Task: estimate the result of a collision-limit estimate on r2SCAN-D4//PBE0-D3(BJ) for the gas-phase reaction InMe2(SiH3) → InMe(SiH3) + Me (remark: not checked against measurements).
Answer: common logarithm of an upper bound on the high-pressure-limit rate constant in s⁻¹ at 200 °C -8.0, common logarithm of an upper bound on the high-pressure-limit rate constant in s⁻¹ at 300 °C -3.5 and common logarithm of an upper bound on the high-pressure-limit rate constant in s⁻¹ at 400 °C -0.3

Task: estimate the RPBE at r2SCAN's lattice result for a pair made of the H interstitial and a Sr monovacancy (H(i)–V(Sr)) in tetragonal O3SrTi [I4/mcm, no. 140] (charge -1, Cs symmetry) (remark: the perfect host has unstable modes in r2SCAN).
Answer: H-O bond distance at the defect site 0.972 angstrom and d(H···O) from the defect H to the closest acceptor it faces 2.589 angstrom

Q: What does r2SCAN on HSE06 geometries give for a pair made of a W substitutional on Hf and a C substitutional on O (WHf–CO) in HfO4Zr [Pc, no. 7] (polar orthorhombic phase, Hf and Zr in alternate (001) planes, charge +1, spin 1/2, on the O site with 2 Hf and 1 Zr at a mean 2.11 Å, about C1 symmetry) (remark: this charge is never the stable one)?
A: The N↑ − N↓ summed over all C atoms is 0.53 electrons, the N↑ − N↓ summed over all Hf atoms is 0.00 electrons, the N↑ − N↓ summed over all O atoms is 0.30 electrons, the N↑ − N↓ summed over all W atoms is 0.17 electrons and the N↑ − N↓ summed over all Zr atoms is 0.00 electrons.

Q: What does rev-vdW-DF2//r2SCAN+rVV10 give for the ligand transfer Cl* + Sn(acac)2 → acac* + SnCl(acac), which hands acac to a top Cu atom (originally bonded to 4 Cl) on (001) CuCl2 (1.67 nm² cell) (remark: r2SCAN+rVV10 missed its lab check on barriers; a lower magnetic state may exist; a lower path may exist; a spin crossing wasn't calculated; its electronic state is in doubt; no saddle was found; the gas is oxidised by the surface as it binds; the product has a lower form)?
A: The activation energy from the adsorbed state is 3.69 eV.

Task: estimate the r2SCAN result for interstitial H near the HfO2/Si(001) interface (0.1 Å into the amorphous HfO2 from interface 2, the lower (001) face of Si against HfO2, bonded to 1 O at charge +1, bonded to 1 H at charge -1) (remark: one site in one model; its rebonding leaves an atom further out short of a bond; the defect moves or rebonds away from this site; its depth differs with its charge; the same calculation in HSE06 missed its lab check).
Answer: effective correlation energy U_eff at charge state 0 -0.75 eV

Q: What does r2SCAN+rVV10 on rescaled rev-vdW-DF2 geometries give for H in place of one Ni atom 1.4 Å below the Al-terminated NiAl(100) surface (H sits at the side of the vacancy, whose formation is included) (remark: the same calculation in rev-vdW-DF2 missed its lab check on pure metals; metastable, as the impurity lies lower away from the site; reference state: run without spin, though it may be magnetic)?
A: The solute segregation energy (zero at the corresponding site 4.3 Å deep, negative where this site is more stable) is -0.23 eV.

Task: estimate the RPBE//rev-vdW-DF2 result for SiHI2* dissociation into SiI2* and H* on Si-terminated Mo3Si(110) with 14.8 preadsorbed F atoms per nm² (1.35 nm² cell) (remark: the surface itself rearranges; the layer rearranges into a lower form than its reference; the layer has a lower arrangement that the search missed; the layer rearranges into a higher form than its reference, and a lower one may exist; may include a further rebuilding of the surface).
Answer: reverse barrier referenced to the products adsorbed separately 1.14 eV

Q: What does PBEsol on r2SCAN geometries give for an Al substitutional on Si (AlSi) in RhSi [Pnma, no. 62] (remark: not checked against measurements)?
A: The Al impurity formation energy, referenced to bulk Al and bulk Si is 0.32 eV.